| compound | symmetry | case | theory | remark | Voronoi spin population of the atom [electrons] |
|---|---|---|---|---|---|
| diamond cubic silicon | Fd$\bar{3}$m | gold on a lattice site, charge 0, spin 1/2, about C1 symmetry, nucleus: Si with 3 Si at 2.30 to 2.36 Å and 1 Au at 2.38 Å, 3.95 Å from the atom with the most spin | DD-PBE0 on HSE06 geometries | not the lowest state that a search found; the ground state is unsure | 0.042 |